Computed values

1. Mg2Cd3SSe4(11-20) surface in R3m, 8.4 Å film: HISS calculated smallest direct gap 3.130 eV
2. Sn3GeS4Se4 in Pm: optB88-vdW calculated smallest direct gap 0.644 eV
3. TiMo2S5Se in Cm: HISS calculated smallest direct gap 0.671 eV
4. AuAlS2(110) surface in P2/c, 15.7 Å film: HISS calculated smallest direct gap 2.223 eV